DFT results

DFT (r2SCAN) gives monoclinic C2 Ge1 Si4 Sn1 in Pm (remark: doubtful: the cell and its end members may not have kept one structure) an energy of mixing from Si4Ge3Sn and Si4C3Sn in the Pm structure of -56.25 meV/atom.

GFN1-xTB (tight binding) gives monoclinic C1 Ge2 Si4 Sn1 in Pm (remark: doubtful: the cell and its end members may not have kept one structure) an energy of mixing from Si4Ge3Sn and Si4C3Sn in the Pm structure of 71.64 meV/atom.